Calculated properties

## F4̄3m GaSb(110)/Pnma SrTa₂O₆(001) interface
r2SCAN+rVV10 results
work of separation per unit area: 0.383 J m⁻²
shortest distance across the interface: 1.95 Å
interface dipole: 1.19 eV

## Imma SiB3(100) on F-43m AlSb(100), fit 2
r2SCAN+rVV10 results
work of separation per unit area: 2.21 J m⁻²
shortest distance across the interface: 2.08 Å
interface dipole: 0.841 eV

## F4̄3m GaSb(110)/Fm3̄m PbS(110) interface, fit 3
r2SCAN+rVV10 results
work of separation per unit area: 0.940 J m⁻²
shortest distance across the interface: 2.36 Å
interface dipole: 0.615 eV

## Pm3̄m CsAu(100)/P3̄1m BaSb₂O₆(112̄0) interface
r2SCAN+rVV10 results
work of separation per unit area: 1.04 J m⁻²
shortest distance across the interface: 2.15 Å
interface dipole: -0.644 eV

## I4₁/amd ThCl₄(001)/Pm3̄m BaSnO₃(100) interface, fit 2
r2SCAN+rVV10 results
work of separation per unit area: 0.836 J m⁻²
shortest distance across the interface: 2.10 Å
interface dipole: 3.02 eV

## R-3m PtCoO2(0001) on Fm-3m LaTe(100)
r2SCAN+rVV10 results
work of separation per unit area: 4.12 J m⁻²
shortest distance across the interface: 2.22 Å
contact potential: 5.07 eV

## Fd3̄m Ag₂MoO₄(111)/Cccm SrGa₂Te₄(110) interface, fit 2
r2SCAN+rVV10 results
work of separation per unit area: 1.29 J m⁻²
shortest distance across the interface: 1.92 Å
interface dipole: 1.23 eV

## I4/mcm TiSb2(101) on R-3m AgInO2(01-12)
r2SCAN+rVV10 results
remark: this method failed a lab check: work of separation
work of separation per unit area: 1.19 J m⁻²